Calculated properties

Crystal & System & Theory & Remark & Energy of the transition state less that on the clean surface, both relative to the gas [eV] \\
\hline
reaction chd* → cyclo[CH2CHCHCHCHCH]* + H* on Ru(0001) precovered with 1.3 cod per nm² & 1.59 nm² cell, chd: 1,3-cyclohexadiene, cod: 1,5-cyclooctadiene & r2SCAN+rVV10//rev-vdW-DF2 & the same calculation in rev-vdW-DF2 missed its lab check on clean surfaces' barriers; the clean surface's cell may differ in width; the top lies below the separated reactants or products & 0.46 \\
surface reaction HCHO* → CH₂* + O* on the (110) face of molybdenum with 1.1 preadsorbed C6H5CH3 per nm² & 1.75 nm² surface supercell & r2SCAN+rVV10//rev-vdW-DF2 & the same calculation in rev-vdW-DF2 missed its lab check on clean surfaces' barriers; the clean surface's cell may differ in width & -0.02 \\
elementary step Si₂H₆* → SiH₃SiH₂* + H* on the Si termination of tetragonal WSi₂(112) at 8.0 nm⁻² Cl precoverage & 1.24 nm² surface supercell & optB88-vdW//rev-vdW-DF2 & the same calculation in rev-vdW-DF2 missed its lab check on clean surfaces' barriers; the layer has a lower arrangement that the search missed; the saddle has no imaginary mode on a rigid slab; the surface itself rearranges; may include a further rebuilding of the surface; it binds differently on the clean surface & 0.53 \\
decomposition of surface-bound SiH₂I₂ to surface-bound SiH₂I and I on Si-terminated NbSi₂(10-12) bearing an I precoverage of 5.2 per nm² & 1.53 nm² surface supercell & RPBE//rev-vdW-DF2 & a lower path, on which other bonds change too, may exist; it binds differently on the clean surface & 2.21 \\